Simulation summary

Task: estimate the HSE06 result for Ac4Ti3O12 (space group I4/mmm, #139).
Answer: calculated electronic band gap 2.36 eV